## rearranged form of amorphous SiO2 with F, one impact of a neutral 15 eV Ar atom, incident along the normal, aimed at a point 0.1 Å from the highest atom, which is F, on a line that passes 0.10 Å from F 0.8 Å above the top and 1.02 Å from Si 0.4 Å below the top, slab at 0 K
r2SCAN molecular dynamics results
remark: one trajectory, not a mean; a learned potential made the glass
largest depth attained by Ar along the inward normal from the uppermost host atom (negative above it): 2.87 angstrom
r<sub>min</sub>(projectile–F) over the trajectory: 1.68 angstrom
r<sub>min</sub>(projectile–O) over the trajectory: 2.76 angstrom
r<sub>min</sub>(projectile–Si) over the trajectory: 2.85 angstrom

## amorphous HfO2 on amorphous Al2O3, Al atom (bonded to 5 O at 1.84 to 1.93 Å; 4.0 Å from the defect's centre; 5.0 Å into the amorphous Al2O3 from the other interface) at interstitial H (charge +1; 4.9 Å into the amorphous Al2O3 from the interface) in a stack
PBEsol ΔSCF on HSE06 geometries results
remark: atoms' shifts narrowly missed their lab check; one small model of the interface; the frozen core made Al's shifts 12% off in test molecules
ΔE<sub>B</sub>(Al 2p) relative to the same atom in the defect-free system: 0.67 eV
initial-state Al 2p binding energy shift relative to the same atom in the defect-free structure: 0.72 eV
final-state component of the Al 2p CLS vs. the same atom in the defect-free cell: -0.05 eV

## a Se vacancy with added 2 F near the interface of amorphous Al2O3 on monolayer WSe2, 1.6 Å into the monolayer WSe2 from interface 1
r2SCAN+rVV10 results
remark: one site in one model; shallow levels aren't counted; the passivant doesn't stay bonded at the defect; includes a wider rearrangement of the stack
thermodynamically stable charge state for a Fermi energy at the VBM of single-layer WSe<sub>2</sub>: 0.00 e
net charge of the most stable defect state when the Fermi level is aligned with the CBM of the WSe<sub>2</sub> monolayer: -3 e

## zincblende GaAs [F-43m], interstitial titanium atom (Ti<sub>i</sub>), net charge: +1, number of unpaired electrons: 3
r2SCAN results
diagonal element of the isotropic on-site force-constant matrix of Ti: 7.4 eV/Å²

## single Pd atom adsorbed at the B step edge (triangular microfacet) of Ag(111)
transition-state theory on PBEsol with r2SCAN+rVV10's prefactor results
remark: the same calculation in r2SCAN+rVV10 missed its lab check on barriers
hop frequency per pathway along the bottom of the step at 25 °C: 58000 s⁻¹
hop frequency per pathway along the bottom of the step at 100 °C: 1.9e+06 s⁻¹
hop frequency per pathway along the bottom of the step at 250 °C: 1e+08 s⁻¹
hop frequency per pathway along the bottom of the step at 400 °C: 9e+08 s⁻¹

## monoclinic HfO<sub>2</sub> [P2<sub>1</sub>/c], hafnium-site osmium (Os<sub>Hf</sub>), charge -1, spin 1/2, about C1 symmetry, nucleus: O with 3 Hf at 2.13 to 2.24 Å and 1 Os at 2.21 Å, 2.21 Å from the atom with the most spin
DD-PBE0 on HSE06 geometries results
¹⁷O hyperfine coupling (A<sub>xx</sub> + A<sub>yy</sub> + A<sub>zz</sub>)/3: -5.22 MHz
¹⁷O dipolar hyperfine coupling T (A∥ = a<sub>iso</sub> + 2T): -2.19 MHz
eQV_zz/h at the ¹⁷O nucleus: -2.41 MHz
net unpaired spin inside the atomic Voronoi polyhedron: 0.014 electrons

## α-Ga<sub>2</sub>O<sub>3</sub> (R-3c) doped with Zr on 3.12% of the Ga sites (1.3×10²¹ cm⁻³), regularly spaced neutral dopants, constrained to the pristine r2SCAN cell, no SO coupling
LAK on r2SCAN geometries results
remark: not checked against measurements
ε<sub>F</sub> − ε<sub>c</sub> for the undoped host with a jellium background at matched electron concentration: 1.261 eV

## adsorbate-free Rh(111), band of the bend of CH bonded to two C and Ru (mixed with the C-C stretch of CH bonded to two C and Ru; the 4th highest in wavenumber of 6 such; 2 modes per cell) at the reacting site after the step RuCp2 → Ru(C5H5)* + C5H5*, lateral cell size 1.0 nm²
r2SCAN+rVV10 results
remark: such values missed their lab check in r2SCAN+rVV10; the product may have lower forms
harmonic vibrational frequency (intensity-weighted average): 1012 cm⁻¹
harmonic freq. (deuterated, H → D): 775 cm⁻¹

## gaseous CH3Si(CH3)2GeH3
ωB97X-D3(BJ) results
magnitude of the dipole moment: 1.54 D

## amorphous multicomponent oxide with In, Ga and Zn cations in a mole ratio of 2:3:1, In atom (bonded to 5 O at 2.02 to 2.51 Å), melt-quench model no. 4, without defects
r2SCAN with semicore states results
remark: such values missed their lab check, which had only other elements; a learned potential made the glass
C_Q(¹¹⁵In): 141 MHz

## α-Al2O3 [R-3c], Y on Al's site next to Zr on Al's site, charge 0, spin 1/2, about C3 symmetry, nucleus: Zr with 6 O at 2.05 to 2.16 Å, part of the defect and with the most spin
DD-PBE0 on HSE06 geometries results
net unpaired spin inside the atomic Voronoi polyhedron: 0.618 electrons

## the aqueous cleavage of the Ge-Ge bond of Ge(OH)2F-GeH3 (a cluster model of germanium) by HF, 3 further explicit waters, etchant at 1 mol/L, associative path
PBE0-D3(BJ)/SMD//B3LYP-D4 results
remark: this method missed its lab check; in ωB97M-V/SMD it lies below a neighboring minimum, so is no barrier from that side
G(TS3, 2 H transfers) − ΣG(isolated reactants) at 25 °C: 157.2 kJ mol⁻¹

## missing O atom near the interface of amorphous La<sub>2</sub>O<sub>3</sub> with amorphous HfO<sub>2</sub>, a-La<sub>2</sub>O<sub>3</sub> side, 5.7 Å from interface 1, site with 4 La nearest neighbors
HSE06 results
remark: one site in one model
net spin magnetic moment in charge state 0: 0.00 Bohr magnetons
shortest La-La distance across the vacancy in charge state 0: 3.67 angstrom
peak single-atom spin from Hirshfeld population analysis, on La, in the 0 charge state: -0.13 Bohr magnetons

## cubic Ir-Al compound IrAl [Pm-3m], ruthenium diffusion by exchange with a vacancy, from substitutional Ru on the Al sublattice plus an Al vacancy, the most stable pair having Ru on an Ir site
r2SCAN results
remark: not checked against measurements; the ideal crystal is unstable in this method; the host rearranges differently round the pair and the lone vacancy
solute–vacancy binding enthalpy at 0 K (positive when the pair is bound): 0.04 eV

## O vacancy near the interface of a HfO<sub>2</sub> and SiO<sub>2</sub> bilayer on Si(110), HfO<sub>2</sub> outermost, in amorphous SiO<sub>2</sub>, 0.8 Å from interface 1 with the upper Si(110) face, site coordinated by 2 Si
r2SCAN results
remark: one site in one model; one charge is only metastable; the same calculation in HSE06 missed its lab check
trap energy E<sub>T</sub> − E<sub>V</sub> for the +2/+1 transition, referenced to the Si valence band: -0.21 eV
trap energy E<sub>T</sub> − E<sub>V</sub> for the +1/0 transition, referenced to the Si valence band: -0.06 eV

## amorphous GeO<sub>2</sub> network, one Ar atom
r2SCAN on r2SCAN+rVV10 geometries results
remark: not checked against measurements; a learned potential made the glass
median over 5 cells of the minimum solution energy (relative to the free gas, negative if bound): -0.06 eV

## hexagonal La2O3 [P-3m1], Ge on La's site next to Si on La's site, charge 0, atom: O with 1 Si at 1.64 Å and 3 La at 2.53 to 3.26 Å, 1.6 Å from the defect
PBEsol ΔSCF on r2SCAN geometries results
remark: such values missed their lab check
ΔE<sub>B</sub>(O 1s) relative to the same site in the perfect lattice: 0.69 eV
ΔE<sub>B</sub>(O 1s) relative to the perfect-crystal O site average: 0.82 eV

## product-side complex in the gas-phase protolytic ligand exchange Al(CH<sub>3</sub>)<sub>2</sub>Cl + HBr → Al(CH<sub>3</sub>)<sub>2</sub>Br + HCl, spin singlet
ωB97X-D3(BJ) results
ΔS(298 K, 1 bar) relative to separated reactants: -127.3 J/(mol K)
q<sub>Hirshfeld</sub> (first reactant fragment): 0.11 e

## amorphous multicomponent oxide with In, Ga and Zn cations in a mole ratio of 4:2:3, O atom (bonded to 1 In, 1 Ga and 1 Zn; 3.18 Å from the defect) at an O vacancy (charge 0; the missing O was bonded to 1 In, 1 Ga and 1 Zn; nearest metals Ga at 1.7 Å, Zn at 1.9 Å, In at 2.4 Å, Zn at 3.0 Å and Zn at 3.5 Å)
r2SCAN results
remark: not checked against measurements; a learned potential made the glass; with the core hole its sign may differ
O 1s binding energy shift in the initial-state approximation, relative to the O mean in the pristine film: -0.42 eV
initial-state O 1s core-level binding energy shift relative to the same atom in the defect-free structure: 0.04 eV

## amorphous In-Zn oxide (In:Zn = 1:2), O atom (bonded to 3 In and 1 Zn at 2.04 to 2.40 Å), defect-free, quenched sample 4
LAK on r2SCAN geometries results
remark: such values missed their lab check; a learned potential made the glass
C_Q (e²qQ/h) of ¹⁷O: 4.28 MHz

## bond scission in adsorbed SiH<sub>2</sub>CH<sub>3</sub> yielding SiHCH<sub>3</sub>* + H* on the Ni/Si termination of NiSi(010) (Miller indices for b < a < c)
RPBE//rev-vdW-DF2 results
remark: not checked against measurements; a bond is so stretched that an adsorbate may be little more than its pieces
energy change of the surface reaction, each species adsorbed on its own: -0.58 eV

## amorphous Ga-Zn-O with Ga:Zn = 1:5, Zn atom (bonded to 4 O at 1.94 to 2.01 Å) (the lower in coupling of 2 such), melt-quench model no. 5, without defects
LAK on r2SCAN geometries results
remark: such values missed their lab check; a learned potential made the glass
QCC C_Q for Zn-67: 7.3 MHz

## Re + Tl system (two neutral atoms in free space), lowest electronic state found, relative to the separated-atom limit
scalar-relativistic MP2 results
remark: not checked against measurements; lacks spin-orbit coupling, which matters here
potential energy of interaction with the atoms 2 Å apart: 5.109 eV
potential energy of interaction with the atoms 2.4 Å apart: 0.444 eV

## orthorhombic Si<sub>2</sub>N<sub>2</sub>O [Cmc2<sub>1</sub>], silicon-site boron (B<sub>Si</sub>), net magnetization 1 μB (q = 0), 0 μB (q = -1)
DD-r2SCAN results
remark: such values missed their lab check
emission FWHM at 0 K for electron capture in charge state 0: 0.78 eV